Relaxed structures from a DFT study of Ir(EtCp)(chd) adsorbed on Ir(100)

They can include metastable forms and reference structures, such as a clean host or a free molecule. Learned potentials proposed many of the starting structures, and made any amorphous part.

A slab (C13H17Ir126), relaxed in rev-vdW-DF2 with the first 75 atoms held:
156
Lattice="13.643 0 0 0 13.643 0 0 0 30" pbc="T T F"
Ir 0 0 6
Ir 2.729 0 6
Ir 5.457 0 6
Ir 8.186 0 6
Ir 10.914 0 6
Ir 0 2.729 6
Ir 2.729 2.729 6
Ir 5.457 2.729 6
Ir 8.186 2.729 6
Ir 10.914 2.729 6
Ir 0 5.457 6
Ir 2.729 5.457 6
Ir 5.457 5.457 6
Ir 8.186 5.457 6
Ir 10.914 5.457 6
Ir 0 8.186 6
Ir 2.729 8.186 6
Ir 5.457 8.186 6
Ir 8.186 8.186 6
Ir 10.914 8.186 6
Ir 0 10.914 6
Ir 2.729 10.914 6
Ir 5.457 10.914 6
Ir 8.186 10.914 6
Ir 10.914 10.914 6
Ir 1.364 1.364 7.929
Ir 4.093 1.364 7.929
Ir 6.822 1.364 7.929
Ir 9.55 1.364 7.929
Ir 12.279 1.364 7.929
Ir 1.364 4.093 7.929
Ir 4.093 4.093 7.929
Ir 6.822 4.093 7.929
Ir 9.55 4.093 7.929
Ir 12.279 4.093 7.929
Ir 1.364 6.822 7.929
Ir 4.093 6.822 7.929
Ir 6.822 6.822 7.929
Ir 9.55 6.822 7.929
Ir 12.279 6.822 7.929
Ir 1.364 9.55 7.929
Ir 4.093 9.55 7.929
Ir 6.822 9.55 7.929
Ir 9.55 9.55 7.929
Ir 12.279 9.55 7.929
Ir 1.364 12.279 7.929
Ir 4.093 12.279 7.929
Ir 6.822 12.279 7.929
Ir 9.55 12.279 7.929
Ir 12.279 12.279 7.929
Ir 0 0 9.859
Ir 2.729 0 9.859
Ir 5.457 0 9.859
Ir 8.186 0 9.859
Ir 10.914 0 9.859
Ir 0 2.729 9.859
Ir 2.729 2.729 9.859
Ir 5.457 2.729 9.859
Ir 8.186 2.729 9.859
Ir 10.914 2.729 9.859
Ir 0 5.457 9.859
Ir 2.729 5.457 9.859
Ir 5.457 5.457 9.859
Ir 8.186 5.457 9.859
Ir 10.914 5.457 9.859
Ir 0 8.186 9.859
Ir 2.729 8.186 9.859
Ir 5.457 8.186 9.859
Ir 8.186 8.186 9.859
Ir 10.914 8.186 9.859
Ir 0 10.914 9.859
Ir 2.729 10.914 9.859
Ir 5.457 10.914 9.859
Ir 8.186 10.914 9.859
Ir 10.914 10.914 9.859
Ir 1.361 1.363 11.809
Ir 4.092 1.366 11.806
Ir 6.826 1.367 11.807
Ir 9.553 1.367 11.812
Ir 12.279 1.365 11.813
Ir 1.361 4.093 11.809
Ir 4.093 4.09 11.806
Ir 6.826 4.092 11.809
Ir 9.551 4.091 11.812
Ir 12.278 4.092 11.812
Ir 1.361 6.821 11.821
Ir 4.091 6.814 11.811
Ir 6.821 6.823 11.819
Ir 9.555 6.816 11.807
Ir 12.28 6.819 11.81
Ir 9.547 9.549 11.806
Ir 1.359 9.551 11.815
Ir 4.104 9.55 11.809
Ir 6.811 9.551 11.841
Ir 12.275 9.55 11.807
Ir 1.367 12.275 11.825
Ir 4.093 12.283 11.814
Ir 6.819 12.28 11.813
Ir 9.556 12.287 11.803
Ir 12.282 12.282 11.81
Ir 0.002 0 13.634
Ir 2.731 0.019 13.633
Ir 5.457 0.021 13.629
Ir 8.187 0.002 13.629
Ir 10.915 0.001 13.631
Ir 0 2.729 13.632
Ir 2.727 2.729 13.629
Ir 5.459 2.728 13.627
Ir 8.187 2.728 13.631
Ir 10.915 2.729 13.631
Ir 2.728 5.44 13.63
Ir 5.455 5.436 13.628
Ir 0.001 5.457 13.633
Ir 8.187 5.456 13.631
Ir 10.915 5.456 13.632
Ir 8.204 8.181 13.632
Ir 10.912 8.185 13.63
Ir 13.625 8.187 13.632
Ir 8.21 10.927 13.619
Ir 10.912 10.916 13.627
Ir 13.622 10.912 13.633
Ir 2.74 8.191 13.655
Ir 5.449 8.153 13.682
Ir 2.734 10.915 13.663
Ir 5.47 10.942 13.68
C 3.348 8.756 15.657
C 3.346 10.27 15.705
H 7.588 9.12 15.834
C 4.781 8.346 15.853
C 4.767 10.716 15.901
H 2.492 10.839 16.112
H 2.558 8.212 16.202
H 5.018 11.735 16.204
H 5.01 7.359 16.264
C 5.546 9.53 16.285
H 7.558 11.56 16.355
C 6.986 9.488 16.702
C 7.563 10.818 17.172
H 7.098 8.705 17.472
H 8.608 10.69 17.486
Ir 3.99 9.719 17.842
H 6.994 11.236 18.016
H 1.821 11.23 18.757
C 2.747 10.83 19.184
H 3.709 12.732 19.322
H 1.852 8.799 19.468
C 2.736 9.435 19.534
H 6.126 9.446 19.606
C 5.109 9.852 19.641
C 4.046 8.887 19.772
H 4.204 7.817 19.913
C 3.596 11.829 19.942
H 5.781 11.876 19.916
C 4.972 11.223 20.276
H 3.06 12.147 20.854
H 5.114 11.127 21.367

A slab (C13H17Ir126), relaxed in rev-vdW-DF2 with the first 75 atoms held:
156
Lattice="13.643 0 0 0 13.643 0 0 0 30" pbc="T T F"
Ir 0 0 6
Ir 2.729 0 6
Ir 5.457 0 6
Ir 8.186 0 6
Ir 10.914 0 6
Ir 0 2.729 6
Ir 2.729 2.729 6
Ir 5.457 2.729 6
Ir 8.186 2.729 6
Ir 10.914 2.729 6
Ir 0 5.457 6
Ir 2.729 5.457 6
Ir 5.457 5.457 6
Ir 8.186 5.457 6
Ir 10.914 5.457 6
Ir 0 8.186 6
Ir 2.729 8.186 6
Ir 5.457 8.186 6
Ir 8.186 8.186 6
Ir 10.914 8.186 6
Ir 0 10.914 6
Ir 2.729 10.914 6
Ir 5.457 10.914 6
Ir 8.186 10.914 6
Ir 10.914 10.914 6
Ir 1.364 1.364 7.929
Ir 4.093 1.364 7.929
Ir 6.822 1.364 7.929
Ir 9.55 1.364 7.929
Ir 12.279 1.364 7.929
Ir 1.364 4.093 7.929
Ir 4.093 4.093 7.929
Ir 6.822 4.093 7.929
Ir 9.55 4.093 7.929
Ir 12.279 4.093 7.929
Ir 1.364 6.822 7.929
Ir 4.093 6.822 7.929
Ir 6.822 6.822 7.929
Ir 9.55 6.822 7.929
Ir 12.279 6.822 7.929
Ir 1.364 9.55 7.929
Ir 4.093 9.55 7.929
Ir 6.822 9.55 7.929
Ir 9.55 9.55 7.929
Ir 12.279 9.55 7.929
Ir 1.364 12.279 7.929
Ir 4.093 12.279 7.929
Ir 6.822 12.279 7.929
Ir 9.55 12.279 7.929
Ir 12.279 12.279 7.929
Ir 0 0 9.859
Ir 2.729 0 9.859
Ir 5.457 0 9.859
Ir 8.186 0 9.859
Ir 10.914 0 9.859
Ir 0 2.729 9.859
Ir 2.729 2.729 9.859
Ir 5.457 2.729 9.859
Ir 8.186 2.729 9.859
Ir 10.914 2.729 9.859
Ir 0 5.457 9.859
Ir 2.729 5.457 9.859
Ir 5.457 5.457 9.859
Ir 8.186 5.457 9.859
Ir 10.914 5.457 9.859
Ir 0 8.186 9.859
Ir 2.729 8.186 9.859
Ir 5.457 8.186 9.859
Ir 8.186 8.186 9.859
Ir 10.914 8.186 9.859
Ir 0 10.914 9.859
Ir 2.729 10.914 9.859
Ir 5.457 10.914 9.859
Ir 8.186 10.914 9.859
Ir 10.914 10.914 9.859
Ir 1.363 1.365 11.812
Ir 4.089 1.365 11.808
Ir 6.822 1.367 11.807
Ir 9.553 1.364 11.81
Ir 12.28 1.365 11.812
Ir 1.364 4.092 11.813
Ir 4.09 4.094 11.812
Ir 6.821 4.094 11.809
Ir 9.556 4.089 11.808
Ir 12.28 4.092 11.814
Ir 1.365 6.819 11.81
Ir 4.096 6.825 11.825
Ir 6.813 6.821 11.817
Ir 9.551 6.819 11.804
Ir 12.283 6.815 11.807
Ir 1.362 9.55 11.807
Ir 4.091 9.55 11.817
Ir 6.83 9.547 11.811
Ir 9.549 9.556 11.822
Ir 12.278 9.552 11.808
Ir 1.365 12.283 11.809
Ir 4.092 12.279 11.822
Ir 6.822 12.284 11.816
Ir 9.546 12.275 11.825
Ir 12.28 12.282 11.81
Ir 0 0.001 13.632
Ir 2.729 0 13.633
Ir 5.459 0.021 13.63
Ir 8.184 0.017 13.632
Ir 10.914 0.001 13.632
Ir 0 2.728 13.631
Ir 2.728 2.729 13.632
Ir 5.456 2.73 13.629
Ir 8.188 2.73 13.629
Ir 10.915 2.727 13.632
Ir 5.459 5.442 13.636
Ir 8.187 5.443 13.627
Ir 0.001 5.457 13.632
Ir 2.729 5.458 13.634
Ir 10.913 5.457 13.631
Ir 8.217 8.149 13.63
Ir 2.712 8.188 13.632
Ir 10.928 8.182 13.622
Ir 13.641 8.185 13.629
Ir 2.707 10.913 13.631
Ir 10.93 10.918 13.633
Ir 13.642 10.915 13.629
Ir 5.47 8.189 13.684
Ir 5.46 10.919 13.654
Ir 8.178 10.91 13.694
C 5.815 8.913 15.75
C 6.035 10.414 15.69
C 7.527 10.648 15.801
H 10.173 9.419 15.943
H 4.856 8.518 16.124
H 5.316 11.112 16.157
H 7.867 11.593 16.244
C 7.099 8.356 16.252
C 8.088 9.387 16.34
H 7.27 7.296 16.431
H 9.702 7.067 16.677
C 9.504 9.232 16.811
C 9.836 7.872 17.416
H 9.719 10.048 17.523
H 10.887 7.848 17.737
Ir 6.407 9.614 17.89
H 9.206 7.648 18.292
H 4.483 11.405 18.979
H 3.284 9.237 19.132
C 5.005 10.496 19.294
H 4.454 7.258 19.426
H 6.921 7.334 19.37
C 6.348 8.257 19.504
C 6.354 10.659 19.745
C 4.124 9.383 19.828
H 6.846 11.629 19.83
C 7.105 9.435 19.856
C 4.925 8.076 19.991
H 8.174 9.434 20.077
H 3.679 9.701 20.788
H 4.95 7.749 21.047

A slab (C13H17Ir126), relaxed in rev-vdW-DF2 with the first 75 atoms held:
156
Lattice="13.643 0 0 0 13.643 0 0 0 30" pbc="T T F"
Ir 0 0 6
Ir 2.729 0 6
Ir 5.457 0 6
Ir 8.186 0 6
Ir 10.914 0 6
Ir 0 2.729 6
Ir 2.729 2.729 6
Ir 5.457 2.729 6
Ir 8.186 2.729 6
Ir 10.914 2.729 6
Ir 0 5.457 6
Ir 2.729 5.457 6
Ir 5.457 5.457 6
Ir 8.186 5.457 6
Ir 10.914 5.457 6
Ir 0 8.186 6
Ir 2.729 8.186 6
Ir 5.457 8.186 6
Ir 8.186 8.186 6
Ir 10.914 8.186 6
Ir 0 10.914 6
Ir 2.729 10.914 6
Ir 5.457 10.914 6
Ir 8.186 10.914 6
Ir 10.914 10.914 6
Ir 1.364 1.364 7.929
Ir 4.093 1.364 7.929
Ir 6.822 1.364 7.929
Ir 9.55 1.364 7.929
Ir 12.279 1.364 7.929
Ir 1.364 4.093 7.929
Ir 4.093 4.093 7.929
Ir 6.822 4.093 7.929
Ir 9.55 4.093 7.929
Ir 12.279 4.093 7.929
Ir 1.364 6.822 7.929
Ir 4.093 6.822 7.929
Ir 6.822 6.822 7.929
Ir 9.55 6.822 7.929
Ir 12.279 6.822 7.929
Ir 1.364 9.55 7.929
Ir 4.093 9.55 7.929
Ir 6.822 9.55 7.929
Ir 9.55 9.55 7.929
Ir 12.279 9.55 7.929
Ir 1.364 12.279 7.929
Ir 4.093 12.279 7.929
Ir 6.822 12.279 7.929
Ir 9.55 12.279 7.929
Ir 12.279 12.279 7.929
Ir 0 0 9.859
Ir 2.729 0 9.859
Ir 5.457 0 9.859
Ir 8.186 0 9.859
Ir 10.914 0 9.859
Ir 0 2.729 9.859
Ir 2.729 2.729 9.859
Ir 5.457 2.729 9.859
Ir 8.186 2.729 9.859
Ir 10.914 2.729 9.859
Ir 0 5.457 9.859
Ir 2.729 5.457 9.859
Ir 5.457 5.457 9.859
Ir 8.186 5.457 9.859
Ir 10.914 5.457 9.859
Ir 0 8.186 9.859
Ir 2.729 8.186 9.859
Ir 5.457 8.186 9.859
Ir 8.186 8.186 9.859
Ir 10.914 8.186 9.859
Ir 0 10.914 9.859
Ir 2.729 10.914 9.859
Ir 5.457 10.914 9.859
Ir 8.186 10.914 9.859
Ir 10.914 10.914 9.859
Ir 1.364 1.366 11.806
Ir 4.098 1.367 11.807
Ir 6.824 1.367 11.812
Ir 9.55 1.365 11.813
Ir 12.275 1.363 11.809
Ir 1.364 4.09 11.806
Ir 4.097 4.092 11.809
Ir 6.823 4.091 11.812
Ir 9.55 4.092 11.812
Ir 12.275 4.093 11.809
Ir 1.362 6.814 11.811
Ir 4.093 6.823 11.819
Ir 6.826 6.816 11.807
Ir 9.552 6.819 11.81
Ir 12.276 6.821 11.821
Ir 1.376 9.55 11.809
Ir 6.819 9.549 11.806
Ir 9.547 9.55 11.807
Ir 4.083 9.551 11.841
Ir 12.274 9.551 11.815
Ir 1.364 12.283 11.814
Ir 4.091 12.281 11.813
Ir 6.828 12.287 11.802
Ir 9.554 12.282 11.81
Ir 12.281 12.275 11.825
Ir 0.003 0.019 13.633
Ir 2.729 0.021 13.629
Ir 5.459 0.002 13.629
Ir 8.186 0.001 13.631
Ir 10.916 0 13.634
Ir 2.731 2.728 13.627
Ir 5.458 2.728 13.631
Ir 8.187 2.729 13.631
Ir 10.914 2.729 13.632
Ir 13.641 2.729 13.629
Ir 0 5.44 13.631
Ir 2.727 5.436 13.628
Ir 5.459 5.456 13.632
Ir 8.187 5.456 13.632
Ir 10.915 5.457 13.633
Ir 5.476 8.182 13.632
Ir 8.184 8.186 13.63
Ir 10.897 8.188 13.632
Ir 5.481 10.927 13.619
Ir 8.184 10.916 13.627
Ir 10.893 10.912 13.633
Ir 0.012 8.191 13.656
Ir 2.721 8.153 13.682
Ir 0.006 10.915 13.663
Ir 2.741 10.942 13.679
C 0.626 8.757 15.658
C 0.624 10.271 15.704
H 4.866 9.114 15.835
C 2.059 8.348 15.853
C 2.046 10.718 15.896
H 13.414 10.841 16.111
H 13.48 8.214 16.205
H 2.296 11.736 16.201
H 2.288 7.362 16.266
C 2.824 9.532 16.284
H 4.844 11.557 16.334
C 4.264 9.491 16.699
C 4.845 10.823 17.158
H 4.376 8.714 17.476
H 5.89 10.696 17.475
Ir 1.271 9.728 17.842
H 4.276 11.252 17.996
H 12.714 11.196 18.757
C 0.01 10.825 19.181
H 0.926 12.751 19.285
H 12.811 8.776 19.492
C 0.036 9.434 19.545
H 3.425 9.528 19.593
C 2.399 9.909 19.631
C 1.362 8.921 19.78
H 1.547 7.857 19.933
C 0.84 11.854 19.918
H 3.023 11.953 19.873
C 2.233 11.286 20.248
H 0.305 12.171 20.831
H 2.387 11.207 21.339

A slab (C13H17Ir126), relaxed in rev-vdW-DF2 with the first 75 atoms held:
156
Lattice="13.643 0 0 0 13.643 0 0 0 30" pbc="T T F"
Ir 0 0 6
Ir 2.729 0 6
Ir 5.457 0 6
Ir 8.186 0 6
Ir 10.914 0 6
Ir 0 2.729 6
Ir 2.729 2.729 6
Ir 5.457 2.729 6
Ir 8.186 2.729 6
Ir 10.914 2.729 6
Ir 0 5.457 6
Ir 2.729 5.457 6
Ir 5.457 5.457 6
Ir 8.186 5.457 6
Ir 10.914 5.457 6
Ir 0 8.186 6
Ir 2.729 8.186 6
Ir 5.457 8.186 6
Ir 8.186 8.186 6
Ir 10.914 8.186 6
Ir 0 10.914 6
Ir 2.729 10.914 6
Ir 5.457 10.914 6
Ir 8.186 10.914 6
Ir 10.914 10.914 6
Ir 1.364 1.364 7.929
Ir 4.093 1.364 7.929
Ir 6.822 1.364 7.929
Ir 9.55 1.364 7.929
Ir 12.279 1.364 7.929
Ir 1.364 4.093 7.929
Ir 4.093 4.093 7.929
Ir 6.822 4.093 7.929
Ir 9.55 4.093 7.929
Ir 12.279 4.093 7.929
Ir 1.364 6.822 7.929
Ir 4.093 6.822 7.929
Ir 6.822 6.822 7.929
Ir 9.55 6.822 7.929
Ir 12.279 6.822 7.929
Ir 1.364 9.55 7.929
Ir 4.093 9.55 7.929
Ir 6.822 9.55 7.929
Ir 9.55 9.55 7.929
Ir 12.279 9.55 7.929
Ir 1.364 12.279 7.929
Ir 4.093 12.279 7.929
Ir 6.822 12.279 7.929
Ir 9.55 12.279 7.929
Ir 12.279 12.279 7.929
Ir 0 0 9.859
Ir 2.729 0 9.859
Ir 5.457 0 9.859
Ir 8.186 0 9.859
Ir 10.914 0 9.859
Ir 0 2.729 9.859
Ir 2.729 2.729 9.859
Ir 5.457 2.729 9.859
Ir 8.186 2.729 9.859
Ir 10.914 2.729 9.859
Ir 0 5.457 9.859
Ir 2.729 5.457 9.859
Ir 5.457 5.457 9.859
Ir 8.186 5.457 9.859
Ir 10.914 5.457 9.859
Ir 0 8.186 9.859
Ir 2.729 8.186 9.859
Ir 5.457 8.186 9.859
Ir 8.186 8.186 9.859
Ir 10.914 8.186 9.859
Ir 0 10.914 9.859
Ir 2.729 10.914 9.859
Ir 5.457 10.914 9.859
Ir 8.186 10.914 9.859
Ir 10.914 10.914 9.859
Ir 1.362 1.366 11.812
Ir 4.094 1.365 11.811
Ir 6.825 1.362 11.81
Ir 9.551 1.364 11.814
Ir 12.278 1.363 11.812
Ir 1.369 4.097 11.826
Ir 4.088 4.093 11.819
Ir 6.825 4.088 11.804
Ir 9.552 4.089 11.811
Ir 12.277 4.089 11.807
Ir 1.365 6.821 11.82
Ir 4.093 6.821 11.819
Ir 6.823 6.822 11.806
Ir 9.55 6.822 11.809
Ir 12.273 6.821 11.803
Ir 1.368 9.547 11.826
Ir 4.089 9.549 11.82
Ir 6.824 9.554 11.807
Ir 9.552 9.554 11.811
Ir 12.277 9.554 11.807
Ir 1.362 12.277 11.811
Ir 4.094 12.278 11.81
Ir 6.825 12.281 11.81
Ir 9.551 12.279 11.814
Ir 12.278 12.28 11.812
Ir 2.729 0 13.629
Ir 5.459 0 13.63
Ir 8.187 0 13.632
Ir 10.915 0 13.632
Ir 13.641 0 13.632
Ir -0.001 2.729 13.633
Ir 2.73 2.711 13.635
Ir 5.458 2.726 13.63
Ir 8.184 2.729 13.632
Ir 10.916 2.728 13.632
Ir 5.481 5.448 13.622
Ir 8.19 5.457 13.628
Ir 10.911 5.457 13.629
Ir 13.62 5.459 13.625
Ir 5.482 8.191 13.629
Ir 8.192 8.188 13.627
Ir 10.911 8.187 13.628
Ir 13.62 8.184 13.625
Ir -0.001 10.914 13.633
Ir 2.731 10.932 13.635
Ir 5.458 10.918 13.631
Ir 8.184 10.914 13.632
Ir 10.916 10.915 13.632
Ir 2.73 5.453 13.682
Ir 2.733 8.19 13.677
C 2.747 6.087 15.846
C 2.803 7.58 15.825
H 1.804 5.578 16.09
H 6.907 6.294 16.111
H 1.907 8.162 16.089
C 4.021 5.642 16.428
C 4.123 7.945 16.367
H 4.48 8.968 16.468
H 4.306 4.598 16.558
C 4.903 6.762 16.622
H 6.96 8.733 16.592
C 6.356 6.681 16.993
C 6.974 8.007 17.421
H 8.024 7.864 17.711
H 6.474 5.915 17.778
Ir 3.276 6.866 18.119
H 6.437 8.449 18.275
H 3.589 9.264 19.533
H 3.534 4.525 19.619
H 1.284 8.215 19.645
H 1.256 5.628 19.705
C 3.492 5.601 19.82
C 2.179 6.197 19.82
C 2.195 7.633 19.789
C 3.519 8.199 19.776
H 5.554 5.746 20.377
H 5.563 8.065 20.417
C 4.585 6.133 20.726
C 4.582 7.674 20.723
H 4.439 5.733 21.745
H 4.39 8.076 21.734

A slab (C13H17Ir126), relaxed in rev-vdW-DF2 with the first 75 atoms held:
156
Lattice="13.643 0 0 0 13.643 0 0 0 30" pbc="T T F"
Ir 0 0 6
Ir 2.729 0 6
Ir 5.457 0 6
Ir 8.186 0 6
Ir 10.914 0 6
Ir 0 2.729 6
Ir 2.729 2.729 6
Ir 5.457 2.729 6
Ir 8.186 2.729 6
Ir 10.914 2.729 6
Ir 0 5.457 6
Ir 2.729 5.457 6
Ir 5.457 5.457 6
Ir 8.186 5.457 6
Ir 10.914 5.457 6
Ir 0 8.186 6
Ir 2.729 8.186 6
Ir 5.457 8.186 6
Ir 8.186 8.186 6
Ir 10.914 8.186 6
Ir 0 10.914 6
Ir 2.729 10.914 6
Ir 5.457 10.914 6
Ir 8.186 10.914 6
Ir 10.914 10.914 6
Ir 1.364 1.364 7.929
Ir 4.093 1.364 7.929
Ir 6.822 1.364 7.929
Ir 9.55 1.364 7.929
Ir 12.279 1.364 7.929
Ir 1.364 4.093 7.929
Ir 4.093 4.093 7.929
Ir 6.822 4.093 7.929
Ir 9.55 4.093 7.929
Ir 12.279 4.093 7.929
Ir 1.364 6.822 7.929
Ir 4.093 6.822 7.929
Ir 6.822 6.822 7.929
Ir 9.55 6.822 7.929
Ir 12.279 6.822 7.929
Ir 1.364 9.55 7.929
Ir 4.093 9.55 7.929
Ir 6.822 9.55 7.929
Ir 9.55 9.55 7.929
Ir 12.279 9.55 7.929
Ir 1.364 12.279 7.929
Ir 4.093 12.279 7.929
Ir 6.822 12.279 7.929
Ir 9.55 12.279 7.929
Ir 12.279 12.279 7.929
Ir 0 0 9.859
Ir 2.729 0 9.859
Ir 5.457 0 9.859
Ir 8.186 0 9.859
Ir 10.914 0 9.859
Ir 0 2.729 9.859
Ir 2.729 2.729 9.859
Ir 5.457 2.729 9.859
Ir 8.186 2.729 9.859
Ir 10.914 2.729 9.859
Ir 0 5.457 9.859
Ir 2.729 5.457 9.859
Ir 5.457 5.457 9.859
Ir 8.186 5.457 9.859
Ir 10.914 5.457 9.859
Ir 0 8.186 9.859
Ir 2.729 8.186 9.859
Ir 5.457 8.186 9.859
Ir 8.186 8.186 9.859
Ir 10.914 8.186 9.859
Ir 0 10.914 9.859
Ir 2.729 10.914 9.859
Ir 5.457 10.914 9.859
Ir 8.186 10.914 9.859
Ir 10.914 10.914 9.859
Ir 1.366 1.363 11.813
Ir 4.093 1.363 11.808
Ir 6.826 1.366 11.804
Ir 9.554 1.368 11.809
Ir 12.28 1.367 11.809
Ir 1.366 4.095 11.814
Ir 4.091 4.094 11.808
Ir 6.827 4.091 11.804
Ir 9.553 4.091 11.81
Ir 12.28 4.091 11.809
Ir 1.373 6.831 11.828
Ir 4.09 6.817 11.822
Ir 6.825 6.818 11.814
Ir 9.551 6.814 11.803
Ir 12.271 6.809 11.792
Ir 1.387 9.55 11.842
Ir 4.061 9.551 11.836
Ir 6.835 9.552 11.804
Ir 9.558 9.55 11.799
Ir 12.292 9.55 11.804
Ir 1.372 12.268 11.829
Ir 4.09 12.283 11.822
Ir 6.823 12.28 11.818
Ir 9.553 12.286 11.8
Ir 12.272 12.29 11.793
Ir 2.729 0.008 13.636
Ir 5.459 0.024 13.629
Ir 8.194 0.002 13.624
Ir 0.002 2.729 13.629
Ir 2.731 2.728 13.63
Ir 5.459 2.729 13.626
Ir 8.187 2.728 13.629
Ir 10.917 2.728 13.629
Ir 2.732 5.449 13.637
Ir 5.462 5.437 13.627
Ir 8.187 5.455 13.629
Ir 10.916 5.459 13.629
Ir 13.639 5.459 13.624
Ir 5.476 8.194 13.632
Ir 8.211 8.185 13.618
Ir 10.92 8.182 13.614
Ir 13.616 8.162 13.634
Ir 5.474 10.906 13.645
Ir 8.213 10.916 13.621
Ir 10.92 10.918 13.614
Ir 13.614 10.937 13.638
Ir 10.917 13.642 13.629
Ir 13.639 13.641 13.624
Ir 2.748 8.17 13.832
Ir 2.743 10.931 13.832
C 5.225 8.833 15.619
Ir 1.141 9.543 15.561
C 5.231 10.351 15.676
C 3.809 8.377 15.787
C 3.782 10.752 15.788
H 6.225 13.031 15.987
H 6 8.325 16.212
H 12.282 8.265 16.196
H 12.301 10.828 16.245
H 3.669 7.403 16.269
H 7.253 10.694 16.307
H 3.592 11.719 16.267
C 3.072 9.555 16.352
C 13.071 8.815 16.718
C 13.081 10.247 16.745
C 6.235 10.952 16.658
C 6.135 12.448 16.925
H 0.721 7.124 17.053
H 0.755 11.9 17.168
C 0.592 8.191 17.262
C 0.607 10.827 17.324
H 5.18 12.724 17.398
H 3.078 9.554 17.453
H 6.103 10.408 17.617
H 6.947 12.777 17.59
C 1.14 8.701 18.576
C 1.129 10.245 18.621
H 2.153 8.303 18.742
H 2.131 10.645 18.841
H 0.521 8.281 19.388
H 0.481 10.608 19.437
